compound; symmetry; theory; states at the Fermi level [per eV per atom]
RhPdGa₂; C2/m, monoclinic; DFT (r2SCAN); 0.34
Fe₂Ir; C2/m, monoclinic; DFT (r2SCAN); 0.50
Ag₂AuIn; F-43m, cubic; DFT (r2SCAN); 0.26
Y₆SiTe₃S₂; C2/m, monoclinic; r2SCAN+rVV10; 0.37
Ag₂Au₈In₃; C2/m, monoclinic; DFT (r2SCAN); 0.33
AuRhTe₄; P2/m, monoclinic; r2SCAN+rVV10; 0.22
HfTiCu4Al2; P4/mmm; DFT (r2SCAN); 0.34
ZrPd₂; I4/mmm, tetragonal; DFT (r2SCAN); 0.58
U₄RhGa₁₂; Im-3m, cubic; DFT (r2SCAN); 0.28
YRh4Ga2Al; R-3m; DFT (r2SCAN); 0.24
Sc₅Pd₃; P6₃/mcm, hexagonal; DFT (r2SCAN); 0.86
MgHfRuIr; F-43m; DFT (r2SCAN); 0.57
CaLa₂Sc₂In₅; P4/mbm, tetragonal; DFT (r2SCAN); 0.68
NiRuZnGa; Pmmm; DFT (r2SCAN); 0.37
Zr₃Ga; I4/mmm, tetragonal; DFT (r2SCAN); 0.83
ScNiIrAl; F-43m, cubic; DFT (r2SCAN); 0.59